DFT results

## ScAuCu [Cmcm, No. 63], lattice parameters set to ScNiCu values
PBEsol results
electron-phonon coupling strength λ: 0.277
mean free path of electrons at 300 K: 10.38 nm

## Pt7Al [Fm-3m, No. 225], lattice parameters set to Ir7Al values
PBEsol results
electron-phonon coupling strength λ: 0.343
mean free path of electrons at 300 K: 6.749 nm

## Y2Sc [Cmcm, No. 63]
r²SCAN results
electron-phonon coupling strength λ: 0.720
mean free path of electrons at 300 K: 1.518 nm

## MgSc2In [Cmcm, No. 63]
r²SCAN results
electron-phonon coupling strength λ: 0.153
mean free path of electrons at 300 K: 9.026 nm

## TaNiSi [F-43m, No. 216]
PBEsol results
remark: doubtful: two programs disagree under PBEsol
electron-phonon coupling strength λ: 1.017

## NbMo2 [Cmmm, No. 65], lattice parameters set to WMo2 values
r²SCAN results
electron-phonon coupling strength λ: 0.276
mean free path of electrons at 300 K: 17.83 nm

## VIr [P21/m, No. 11], lattice parameters set to NbIr values
PBEsol results
remark: doubtful
electron-phonon coupling strength λ: 1.353
mean free path of electrons at 300 K: 1.406 nm

## Nb2TaMo3 [P2/m, No. 10]
r²SCAN results
electron-phonon coupling strength λ: 0.332
mean free path of electrons at 300 K: 12.32 nm

## Y3Ir2Zn [P4/mmm, No. 123]
r²SCAN results
remark: doubtful
electron-phonon coupling strength λ: 0.291

## CoGa2 [P4/mmm], +1% biaxial strain in the (110) plane
r²SCAN results
electron-phonon coupling strength λ: 0.363
mean free path of electrons at 300 K: 11.92 nm

## ScAgGa [Imm2, No. 44]
r²SCAN results
electron-phonon coupling strength λ: 0.231
mean free path of electrons at 300 K: 9.423 nm

## LaYPtCu [Amm2, No. 38]
r²SCAN results
electron-phonon coupling strength λ: 0.536
mean free path of electrons at 300 K: 4.468 nm